First-principles data

LiAs (0 0 1) [P2_1/c], thickness t = 9.4 Å
functional: LDA
ionization potential (IP): 4.14 eV

SrCr2P2 [I4/mmm], zirconium incorporated on the strontium sublattice, 1-in-5 replacement
functional: PBEsol
ΔE_sub: 1.44 eV

La2Au3GaAl4 [P-4m2], neutral vacant aluminum site (site 3 of 3), 30-atom supercell, elemental reference states
functional: MS-PBEl
remark: doubtful: it includes the strain energy of another functional's geometry
energy of formation: 1.71 eV

V2Pd3 [I4/mmm], cobalt incorporated on the palladium sublattice (next to 4 Pd and 8 V), 1-in-15 replacement
functional: r2SCAN
electronic density of states near the Fermi level (within about 0.4 eV): 0.907 states/eV per atom

Sr2PdAl [R3m], neutral aluminum antisite on the palladium site, 28-atom supercell, elemental reference states
functional: r2SCAN
energy of formation: 1.19 eV

Mg2HgSe3 (0 1 0) [Cc], thickness t = 6.4 Å
functional: HSE06
electron affinity: 3.68 eV

Mg2HfIn [P4/mmm], germanium incorporated on the indium sublattice, 1-in-8 replacement
functional: HSE06
electronic density of states near the Fermi level (within about 0.4 eV): 0.349 states/eV per atom

MgZr4Cu [P4/mmm]
functional: MACE-MPA-0 (machine-learned potential)
G_VRH: 32.98 GPa
Hill Young's modulus E_H: 85.30 GPa
elastic constant C11: 124.4 GPa
elastic constant C12: 30.93 GPa
elastic constant C13: 56.88 GPa
elastic constant C33: 82.64 GPa

CsAgTeS3 [P2_1/c], cadmium incorporated on the silver sublattice, 1-in-4 replacement
functional: r2SCAN+rVV10
largest single-site spin moment (m_max): 0.077 μB

Ra2AuO3, slab model of the (001) surface, ~13 Å thick, indexed on the ordered crystal's axes, outermost Ra replaced by Ca
functional: r2SCAN
vacuum work function: 2.83 eV

Sc2TiO5 [Cmcm], (001) surface, 5.0 Å film
functional: r2SCAN+D3(BJ)
electron affinity: 1.55 eV

PdNb2TeSe5 [Cm]
functional: HISS
remark: doubtful: it includes the strain energy of another functional's geometry
mixing enthalpy with respect to C2/m PdNb2Se6 and C2/m PdNb2Te6: -5.759 meV/atom